Calculated properties

At the DFT-PBEsol level, ditantalum boride (Ta$_2$B) [R3m] shows an average DOS within approximately ±0.2 eV of the Fermi level of 0.616 states/eV per atom, a Drude ħω_p (rms average over x, y and z) of 3.801 eV, an intraband plasma energy for polarisation parallel to the basal plane of 4.530 eV, an intraband plasma energy for polarisation parallel to the c axis of 1.514 eV, a direction-averaged ρλ of 13.55 10⁻¹⁶ Ω m² and an ab-plane ρ × λ of 9.775 10⁻¹⁶ Ω m².
According to WC, Ge$_7$Sn [R3] has an average DOS within approximately ±0.2 eV of the Fermi level of 0.250 states/eV per atom.
According to r2SCAN+rVV10, Se$_2$Te$_2$TiZr [P3m1] has an average DOS within approximately ±0.2 eV of the Fermi level of 0.298 states/eV per atom.
At the optB88-vdW level, C$_2$HfN$_2$Zr$_3$ [Cmmm] shows an average DOS within approximately ±0.2 eV of the Fermi level of 0.260 states/eV per atom.
According to DFT (LDA), CdCuSb [F$\bar{4}$3m] has an average DOS within approximately ±0.2 eV of the Fermi level of 0.300 states/eV per atom and an average Fermi velocity of 8.947 10⁵ m/s.
According to LDA+SOC, Al$_3$NbTi$_2$ [P$\bar{3}$m1] has an average DOS within approximately ±0.2 eV of the Fermi level of 0.680 states/eV per atom.
At the DFT-PBEsol level, B$_4$Ba$_2$CuIr$_2$Rh [C222] shows an average DOS within approximately ±0.2 eV of the Fermi level of 0.454 states/eV per atom, a VRH shear modulus G of 51.55 GPa, a Young's modulus (Voigt–Reuss–Hill average) of 130.2 GPa, an isotropic Poisson ratio (VRH) of 0.263, a longitudinal wave speed c$_L$ in a polycrystal of 4.314 km/s and a polycrystalline shear wave velocity of 2.447 km/s.
At the DFT-r2SCAN level, rock-salt indium(III) phosphide (-2.25% uniaxial strain along [111]) shows an average DOS within approximately ±0.2 eV of the Fermi level of 0.492 states/eV per atom, an average Fermi velocity of 7.009 10⁵ m/s, a total energy per atom referenced to zero strain of 3.443 meV per atom and a stress along the uniaxial loading direction (positive for tension) of -2.247 GPa.
At the rSCAN level, Sr2AuGe [Amm2] shows an average DOS within approximately ±0.2 eV of the Fermi level of 0.579 states/eV per atom and an average Fermi velocity of 3.500 10⁵ m/s.
According to DFT-r2SCAN, SrAg2GaSn [Imm2] has an average DOS within approximately ±0.2 eV of the Fermi level of 0.446 states/eV per atom, a Drude ħω_p (rms average over x, y and z) of 4.703 eV and a direction-averaged ρλ of 16.27 10⁻¹⁶ Ω m².
According to DFT-r2SCAN, CaPd$_2$Sn [R$\bar{3}$m] (+4.5% uniaxial strain along [1-100], other dimensions held) has an average DOS within approximately ±0.2 eV of the Fermi level of 0.485 states/eV per atom, an average Fermi velocity of 7.310 10⁵ m/s, a total energy per atom referenced to zero strain of 18.96 meV per atom and a stress along the uniaxial loading direction (positive for tension) of 6.009 GPa.
According to mBEEF, Mg2YSi2 [P4/mmm] (-0.8% biaxial strain in the (001) plane) has an average DOS within approximately ±0.2 eV of the Fermi level of 0.287 states/eV per atom, a total energy per atom referenced to zero strain of 1.557 meV per atom and a mean in-plane stress σ$_∥$ (positive = tensile) of -1.463 GPa.
According to vdW-DF-cx, Co$_2$PdPtSi$_2$ [P4mm] (+0.75% uniaxial strain along [110]) has an average DOS within approximately ±0.2 eV of the Fermi level of 0.779 states/eV per atom, a total energy per atom referenced to zero strain of 0.523 meV per atom and a stress along the uniaxial loading direction (positive for tension) of 1.755 GPa.
According to optPBE-vdW, CSi$_5$ [P3m1] (+0.8% biaxial strain in the (0001) plane) has an average DOS within approximately ±0.2 eV of the Fermi level of 0.052 states/eV per atom, a total energy per atom referenced to zero strain of 1.415 meV per atom and a mean in-plane stress σ$_∥$ (positive = tensile) of 1.662 GPa.
According to SCAN, CuInNi$_2$ [P4/mmm] has an average DOS within approximately ±0.2 eV of the Fermi level of 0.344 states/eV per atom and a structural energy difference relative to the I4/mmm form of 12.08 meV per atom.
According to DFT-HSE06, RuTa$_2$Ti [Immm] has an average DOS within approximately ±0.2 eV of the Fermi level of 0.405 states/eV per atom and an average Fermi velocity of 6.574 10⁵ m/s.
According to PBEsol+SOC, Co4Rh [I4/m] has an average DOS within approximately ±0.2 eV of the Fermi level of 1.265 states/eV per atom, a highest spin moment of any atom of 1.742 Bohr magnetons and a magnitude of the largest atomic orbital magnetic moment of 0.081 Bohr magnetons.
According to vdW-DF-cx, AgCa$_2$Si [Fm$\bar{3}$m] has an average DOS within approximately ±0.2 eV of the Fermi level of 0.428 states/eV per atom and an average Fermi velocity of 5.292 10⁵ m/s.
According to mBEEF, NiPdSnZr [F$\bar{4}$3m] has an average DOS within approximately ±0.2 eV of the Fermi level of 0.481 states/eV per atom and an average Fermi velocity of 4.595 10⁵ m/s.
According to r2SCAN-L, BiCuGe [P3m1] has an average DOS within approximately ±0.2 eV of the Fermi level of 0.346 states/eV per atom and an average Fermi velocity of 8.416 10⁵ m/s.
According to vdW-DF3-opt2, GeIr$_2$LaSi [I4mm] has an average DOS within approximately ±0.2 eV of the Fermi level of 0.399 states/eV per atom.
According to DFT-r2SCAN, Ti4GeC2P [P-6m2] (on the lattice of Hf4GeC2P) (remark: doubtful: the average over energy may be far from the value at the Fermi level itself, and can even change the other way) has an average DOS within approximately ±0.2 eV of the Fermi level of 0.417 states/eV per atom.
According to DFT-r2SCAN, Ca$_2$CoPt$_3$ [R$\bar{3}$m] (remark: not the ground state) has an average DOS within approximately ±0.2 eV of the Fermi level of 0.485 states/eV per atom, an electron spin polarization in an energy window around E$_F$ of -1.56 % and a highest spin moment of any atom of 1.935 Bohr magnetons.
According to DFT-HSE06, CaCuO$_2$ [P4/mmm] (-0.75% uniaxial strain along [110]) has an average DOS within approximately ±0.2 eV of the Fermi level of 0.138 states/eV per atom, a total energy per atom referenced to zero strain of 0.707 meV per atom and a stress along the uniaxial loading direction (positive for tension) of -2.578 GPa.
At the r2SCAN+D3(BJ) level, 1T-zirconium(IV) telluride [P$\bar{3}$m1] shows an average DOS within approximately ±0.2 eV of the Fermi level of 0.217 states/eV per atom and an average Fermi velocity of 3.923 10⁵ m/s.
At the WC level, Ba$_2$NiSi$_3$ [Pmm2] shows an average DOS within approximately ±0.2 eV of the Fermi level of 0.620 states/eV per atom.
At the rMS-RPBEl level, As$_2$Ga$_5$Sb$_3$ [R3m] shows an average DOS within approximately ±0.2 eV of the Fermi level of 0.028 states/eV per atom.
According to DFT (LDA), Au$_6$LiPd [I4/mmm] has an average DOS within approximately ±0.2 eV of the Fermi level of 0.340 states/eV per atom.
According to DFT-HSE06, LaNiIn3 [I-4m2] has an average DOS within approximately ±0.2 eV of the Fermi level of 0.454 states/eV per atom.
At the vdW-DF2 level, KNaSn2Bi2 [P4mm] shows an average DOS within approximately ±0.2 eV of the Fermi level of 0.515 states/eV per atom.
At the DFT-r2SCAN level, GaIrMgSr [R3m] (on the lattice of SrMgNiGa) shows an average DOS within approximately ±0.2 eV of the Fermi level of 0.529 states/eV per atom, a Drude ħω_p (rms average over x, y and z) of 4.620 eV, an intraband plasma energy for polarisation parallel to the basal plane of 5.520 eV, an intraband plasma energy for polarisation parallel to the c axis of 1.759 eV, a direction-averaged ρλ of 16.11 10⁻¹⁶ Ω m² and an ab-plane ρ × λ of 11.73 10⁻¹⁶ Ω m².
According to DFT-r2SCAN, Ag$_2$Al$_3$Co [P4/mmm] has an average DOS within approximately ±0.2 eV of the Fermi level of 0.196 states/eV per atom, an electron spin polarization in an energy window around E$_F$ of -10.55 % and a highest spin moment of any atom of 0.942 Bohr magnetons.